Compound; Case; Functional; Remark; Result
(101) surface of α-cristobalite SiO2 with 4.9 Q³ silanols/nm²; "band of the bend of OH bonded to Si (mixed with the Si-O stretch of OH bonded to Si; motion of the slab's own bonds; the lower in wavenumber of 2 such; 3 modes per cell) at the reacting site after the step O-HfCl3* + glycol → O-HfCl2(OCH2CH2OH)* + HCl (earlier: HfCl4 binds at O-H and loses Cl as HCl), 1.6 nm² cell"; r²SCAN+rVV10; "such values missed their lab check in r2SCAN+rVV10; the product may have lower forms"; "harmonic wavenumber of the lowest mode in the band 847 cm^-1; harmonic frequency ω of the band's highest-frequency mode 903 cm^-1; harmonic IR band position for out-of-plane polarization 891 cm^-1; harmonic vibrational wavenumber for polarisation in the surface plane 859 cm^-1"
aluminum arsenide (AlAs); titanium incorporated on the aluminum sublattice (Ti_Al), net spin 0 μB at charge +1 and 1 μB at charge 0; DFT-HSE06; such values missed their lab check; "Franck–Condon energy E_FC in final charge state +1, from the ground-state geometry of initial charge state 0 0.18 eV; Huang–Rhys factor S for relaxation in charge state +1 from the geometry of charge state 0 6.5; effective vibrational energy ħΩ of the charge +1 state along the +1/0 configuration coordinate 26 meV; Franck–Condon energy E_FC in final charge state 0, from the ground-state geometry of initial charge state +1 0.18 eV; Huang–Rhys factor S for relaxation in charge state 0 from the geometry of charge state +1 6.5; effective vibrational energy ħΩ of the charge 0 state along the +1/0 configuration coordinate 26 meV"